DFT results

monoclinic AuMg7 (space group C2/m, monoclinic) by r²SCAN -> formation enthalpy -0.15 eV per atom
triclinic Br3Cl3OP2 (space group P-1, triclinic) by r2SCAN+D4 -> formation enthalpy -0.87 eV per atom
orthorhombic HIrMn3 (space group Pmm2, orthorhombic) by r²SCAN -> formation enthalpy -0.22 eV per atom
Li2MgSiSe4 (space group I-4) by HSE -> formation enthalpy -1.11 eV per atom